DFT results

OH-terminated m-HfO2(-111) (terminal OH: 2.3 nm⁻², bridging OH: 2.3 nm⁻²), surface Hf atom (bonded to 6 O; 2.1 Å below the adsorbate-free surface's top heavy atom) beside the adsorbed product of the step O-H* + (O)2Hf(NMe2)2* → (O)3Hf(NMe2)* + HNMe2 (earlier: Hf(NMe2)4 binds at O-H and loses NMe2 as HNMe2, then the grafted group loses NMe2 as HNMe2 to another O-H), coverage 0.76 per nm² | r2SCAN on r2SCAN+rVV10 geometries (remark: the product may have lower forms) | initial-state Bader charge of Hf (no core hole): 2.59 e | Bader atomic charge q(Hf) in the core-hole final state, hole charge counted: 2.73 e